| Crystal | Symmetry | Case | Functional | Upper cut-off frequency enclosing 50% of the integrated spectral thermal conductivity κ(ω) for 100 nm grains [1/cm] | Upper cut-off frequency enclosing 90% of the integrated spectral thermal conductivity κ(ω) for 100 nm grains [1/cm] |
|---|---|---|---|---|---|
| GaGeAsS | P3m1 | at 300 K | r²SCAN+rVV10 | 79 | 131 |